Simulation summary

Measurements on NaF (Fm-3m) find a bulk modulus of 48.53 GPa (rock salt, 295 K, adiabatic, from single-crystal constants, ultrasonic pulse), a shear modulus of 31 GPa (polycrystal, 298 K) and a Young's modulus of 77 GPa (cubic, 293 K, polycrystal average from single-crystal data). HSE06 hybrid DFT predicts that rock-salt NaF (Fm-3m) has a bulk modulus calculated with the HSE06 hybrid functional of 50 GPa, a shear modulus (HSE06) of 33 GPa and a HSE06 Young's modulus of 80 GPa.